r2SCAN+rVV10 gives W substituting for Ta in ScGe2TaO8 (space group I-4) (1 in 4) (remark: doubtful: it includes the strain energy of another functional's geometry) a substitutional energy of 3.97 eV.
rev-vdW-DF2 gives Tl substituting for In (3-fold site) in Ba2AgIn2 (space group C2/m) (1 in 12) (remark: doubtful: it includes the strain energy of another functional's geometry) a substitutional energy of 0.14 eV.
r²SCAN predicts that P on the In site in wolframite-type indium niobate (1/4 substitution) has a substitutional energy of 2.22 eV.
HSE06 predicts that Mo on the Si site in HgCu₂SiS₄ (space group #31) (1/4 substitution) (remark: doubtful: it includes the strain energy of another functional's geometry) has a substitutional energy of 1.49 eV.
r2SCAN+D3(BJ) gives Cl on the S site (site 1 of 7) in Mo₂Nb₂S₇Se (space group #156) (1/21 substitution) a substitutional energy of -0.82 eV.
PBEsol gives Al on the Si site in gittinsite (ZrCaSi₂O₇) (1/6 substitution) a substitutional energy of 2.65 eV.
GAM gives Y on the Sc site in In₅RhSc (space group #123) (1/4 substitution) (remark: doubtful: it includes the strain energy of another functional's geometry) a substitutional energy of -0.44 eV.
LDA gives a Ge substitutional in rhombohedral graphite (carbon) (space group #166) (1/64 substitution) (remark: doubtful: it includes the strain energy of another functional's geometry) a substitutional energy of 5.64 eV.
PBEsol predicts that Zn substituting for In in ScCd3InO6 (space group R3m) (1 in 4) has a substitutional energy of 2.71 eV.
r²SCAN predicts that Pd on the Ni site in Ni₂Pt₂GeSi (space group #99) (1/8 substitution) has a substitutional energy of 0.22 eV.
LDA predicts that Cl on the S site (site 1 of 2) in Cd₅S₃Se₂ (space group #71) (1/9 substitution) (remark: doubtful: it includes the strain energy of another functional's geometry) has a substitutional energy of -1.02 eV.
PET-MAD-S 1.6 (machine-learned potential) predicts that Sc on the Pt site in orthorhombic platinum silicide (space group #62) (1/16 substitution) has a substitutional energy of 0.78 eV.
WC predicts that Sb on the Se site (site 1 of 4) in Ga₂Zn₃Se₆ (space group #146) (1/18 substitution) (remark: doubtful: it includes the strain energy of another functional's geometry) has a substitutional energy of 2.19 eV.
r²SCAN gives Ti on the Fe site in FeLa₂LiO₆ (space group #148) (1/4 substitution) (remark: not the ground state; doubtful) a substitutional energy of -3.89 eV.
r²SCAN predicts that Co on the Ni site in Ni₂PtRuSi₈ (space group #2) (1/6 substitution) has a substitutional energy of -0.30 eV.
HSE06 predicts that Sr substituting for La in CaLaCo4Ge4 (space group P4/mmm) (1 in 4) has a substitutional energy of 1.03 eV.